Calculated properties

| compound | functional | remark | height of the Sc atom above the outermost atomic plane (q = +1) [Å] | Bader charge of the Sc atom in charge state +1 [e] | total magnetic moment (spin only) in charge state 0 [μ_B] | distance from Sc to the nearest Se atom, charge state q = 0 [Å] | height of the Sc atom above the outermost atomic plane (q = 0) [Å] | Bader charge of the Sc atom in charge state 0 [e] |
|---|---|---|---|---|---|---|---|---|
| Sc adatom defect in free-standing monolayer WSe<sub>2</sub> (2H phase) | HSE06 | the same atoms are lower as another defect; such sites, shapes and spins missed their lab check | 1.80 | 1.16 | 3 | 2.68 | 1.87 | 0.90 |